DFT results

We ran r2SCAN on Be₅CaN₄ (I4̄) and found that its volume per atom is 8 Å³/atom.

We ran r2SCAN on Lu₂Te₃ (Fddd) and found that its calculated smallest valence-to-conduction band separation at the same k-point is 0.93 eV.

When Br₆NaRb₂Ru (C2/m) is calculated with r2SCAN+rVV10 (remark: the magnetic order is undecided), the maximum local magnetic moment is 0.79 Bohr magnetons, the μ_0M_s is 0.00 T and the energy change from FM to the most stable non-FM ordering is 0.0 meV per magnetic atom.

When orthorhombic BeN₂Si is calculated with DD-r2SCANH, the calculated VBM–CBM gap is 7.5 eV.

When the (102̄) Be₃Te₅Zn₂ surface (C2) is calculated with r2SCAN, the surface energy σ is 0.4 J m⁻².

We ran r2SCAN on KTh2O2 (I4/mmm) and found that its calculated VBM–CBM gap is 0.0 eV.

We ran G₀W₀@r2SCAN on DyS₆Y₃ (P2₁/m) (start: r²SCAN) (remark: 4f levels left out) and found that its minimum direct G0W0 band gap (r2SCAN starting point) is 1.77 eV and its r2SCAN-based G0W0 direct–fundamental gap difference is 0.00 eV.

We ran r2SCAN on the (101) BiFLa₈N₂OSn₃ surface (P2₁) (remark: on (101), with the saddle 0.23 eV below the gas) and found that its Ea(NH₃(g) dissociative adsorption, r2SCAN) is 0.00 eV.

We ran r2SCAN on the (210) CuGeTi surface (Pnma) and found that its work function φ is 4.6 eV.

We ran r2SCAN on the (010) BeCu₂SiTe₄ surface (Pc) and found that its valence band maximum below the vacuum level is 4.9 eV.

When the (102) CuMg₂RhSb₂ surface (I4̄2d) is calculated with r2SCAN+rVV10, the work function φ is 4.3 eV.

We ran r2SCAN on the (001) PdSe surface (P4₂/mmc) and found that its work function φ is 5.4 eV.